Simulation summary

crystal  symmetry  case  theory  C44 [GPa]  Poisson's ratio (Hill)  polycrystalline longitudinal sound velocity [km/s]  shear sound speed (polycrystalline) [km/s]  elastic Debye temperature θ_D [K]
Ir3 Ru3 W2  No. 164  cell parameters taken from Nb2Ir3Ru3  MACE-MPA-0 (machine-learned potential)  151.2  0.269  5.740  3.229  433.3